Computed values

Zn substituting for Al (next to 4 Ag and 8 Al) in Al3AgNi [#107] (1 in 15) was studied in LDA, where its electronic density of states near the Fermi level (within about 0.4 eV) equals 0.395 states/eV per atom.
Within HSE12s, Co2PtPdGe2 [#99] is found to have an electronic density of states near the Fermi level (within about 0.4 eV) of 0.290 states/eV per atom, an electron spin polarization in an energy window around E_F of -11.92 % and a largest on-site spin moment of 1.824 μ_B.
A neutral In monovacancy (site 2 of 5) in Ga2In5Te5Se2 [#1] (42-atom cell) was studied in HSE06, where its electronic density of states near the Fermi level (within about 0.4 eV) equals 0.317 states/eV per atom.
Pt substituting for Pd (4-fold site) in Y2Pd3AgAl4 [C222] (1 in 9) was studied in r2SCAN, where its electronic density of states near the Fermi level (within about 0.4 eV) equals 0.567 states/eV per atom.
Bi2VTi4 [#140] was studied in r2SCAN, where its electronic density of states near the Fermi level (within about 0.4 eV) equals 0.838 states/eV per atom, its Voigt–Reuss–Hill shear modulus equals 43.17 GPa, its Hill-averaged Young's modulus equals 107.6 GPa, its elastic stiffness coefficient c11 equals 138.8 GPa, its elastic stiffness coefficient c12 equals 47.34 GPa and its elastic stiffness coefficient c13 equals 32.16 GPa.
Mn substituting for Ni in Fe2NiZnN [P4/mmm] (25% Mn) was studied in vdW-DF-cx, where its electronic density of states near the Fermi level (within about 0.4 eV) equals 0.916 states/eV per atom, its electron spin polarization in an energy window around E_F equals -30.47 %, its total magnetization of the cell equals 18.83 μ_B and its largest on-site spin moment equals 2.698 μ_B.
Within HSE06, a neutral N monovacancy (next to 6 Zr) in ZrHfCN [#156] (32-atom cell) is found to have an electronic density of states near the Fermi level (within about 0.4 eV) of 0.227 states/eV per atom.
AlPd6Mo [#123] was studied in PBEsol, where its electronic density of states near the Fermi level (within about 0.4 eV) equals 0.693 states/eV per atom, its electron spin polarization in an energy window around E_F equals 11.32 % and its largest on-site spin moment equals 0.380 μ_B.
Within AM05, Pt substituting for Ir in AlCuIrTi [#216] (1 in 8) is found to have an electronic density of states near the Fermi level (within about 0.4 eV) of 0.631 states/eV per atom.
Within rMS-RPBEl, Sn substituting for Si (site 2 of 3) in Ir3RuY2Si4 [#115] (1 in 16) is found to have an electronic density of states near the Fermi level (within about 0.4 eV) of 0.485 states/eV per atom.
Within r²SCAN-L, GaAlNi2Ca [#22] is found to have an electronic density of states near the Fermi level (within about 0.4 eV) of 0.579 states/eV per atom.
Within r2SCAN, Sc substituting for Ti (next to 12 Co, 2 Ta and 2 Ti) in Co8MoTaTi2 [#25] (1 in 4) (remark: doubtful) is found to have an electronic density of states near the Fermi level (within about 0.4 eV) of 0.994 states/eV per atom, an electron spin polarization in an energy window around E_F of -22.14 %, a total magnetization of the cell of 21.66 μ_B and a largest on-site spin moment of 1.489 μ_B.
Rh4MgGe6 [#121] was studied in r²SCAN+SOC, where its electronic density of states near the Fermi level (within about 0.4 eV) equals 0.205 states/eV per atom.
Within HSE06, Li substituting for Ga in AlGa4Ir [#140] (1 in 16) is found to have an electronic density of states near the Fermi level (within about 0.4 eV) of 0.271 states/eV per atom.
Within r²SCAN+rVV10, Sb2CrS6 [#2] is found to have an electronic density of states near the Fermi level (within about 0.4 eV) of 0.307 states/eV per atom and a largest on-site spin moment of 2.903 μ_B.
Within HSE06, Pb substituting for Mg in Y3MgO [#166] (1 in 7) is found to have an electronic density of states near the Fermi level (within about 0.4 eV) of 0.453 states/eV per atom.